First-principles data

bond scission in RhCl(PF3)* to give RhCl* and PF3* on Rh(111) with a pre-existing CO adlayer of density 4.0 nm⁻², A = 1.01 nm²; rev-vdW-DF2 (remark: this method puts whole depositions too far uphill); reaction energy for separately adsorbed reactants and products -0.06 eV
gas-phase dissociative ionization e⁻ + GaMe2(NiPr2) → GaMe(NiPr2)⁺ + CH3 + 2 e⁻; B2GP-PLYP-D3(BJ)//ωB97X-D3(BJ) (remark: not checked against measurements); thermochemical threshold Eth(0 K) 8.64 eV
amorphous InGaZnO4 quenched at 270 K/ps, O atom (bonded to 1 In, 1 Ga and 1 Zn; 3.34 Å from the defect) at an O vacancy (charge 0; the missing O was bonded to 2 In and 1 Ga; nearest metals Ga at 1.7 Å, In at 2.0 Å, In at 2.5 Å, Zn at 2.9 Å and In at 3.0 Å); DFT (r2SCAN) (remark: not checked against measurements; a learned potential made the glass; with the core hole its sign may differ); initial-state ΔBE(O 1s) vs. the O mean in the defect-free film -0.35 eV; initial-state O 1s core-level shift (CLS) from the same atom's binding energy in the pristine structure -0.18 eV
adsorbate-free Pt(111), Cl atom (in Cl3Hf; bonded to Hf; one of 2 alike) of the adsorbed product of the step HfCl4 → HfCl3* + Cl*, at a coverage of 0.94/nm²; r2SCAN+rVV10 (remark: the program warned about the relaxation's electronic state; the product may have lower forms); bonded Cl–Hf distance 2.33 angstrom; height relative to the topmost heavy atom of the surface before adsorption 3.5 angstrom